{"compound": "monoclinic hafnia", "space_group": "No. 14", "system": "La_Hf–C_O complex, on the O site with 4 Hf neighbours at a mean 2.20 Å, net spin 1 μB at charge 0 and 0 μB at charge -1", "method": "HSE", "configuration coordinate displacement ΔQ for the 0/-1 transition [amu^½ Å]": 2.84, "maximum displacement of any atom between the q = 0 and q = -1 geometries [Å]": 0.14}